| formula | case | theory | remark | log10 of the W(110)/Si3N4 uptake rate ratio at 250 °C | log10 of the W(110)/Si3N4 uptake rate ratio at 400 °C |
|---|---|---|---|---|---|
| bare W(110) versus amorphous Si3N4 with surface densities of 4.3 nm⁻² NH2 and 4.3 nm⁻² NH | initial uptake of MoCl5 after the inhibitor benzaldehyde (100 Pa; a full layer wherever it stays), precursor at 10 Pa | transition-state theory on r²SCAN+rVV10 (no better than guessing on published processes) | this method missed its lab check on sticking probabilities; first steps on ideal surfaces, not a film's selectivity; one patch of a glass that a learned potential made; the slab has a lower form; this approach missed its lab check on selectivity; uptake on Si3N4 may be too high; uptake on W(110) may be too high | 0.0 | -0.5 |